First-principles data

Compound & Case & Functional & Remark & Shortest distance from the molecule's H to the surface's Cl [Å] & Net Bader charge of the adsorbed molecule [e] \\
\hline
AlN(0001) with 0.75 ML NH2 and 0.25 ML NH3 on the surface Al atoms, after the reaction N-H* + MoOCl4 → N-MoOCl3* + HCl & H2 adsorbed, 1.00 nm² cell & r2SCAN+rVV10 & the polar slab has an unscreened field; the precursor's own reaction is doubtful; the reference surface relaxed to a lower form & 3.00 & 0.00 \\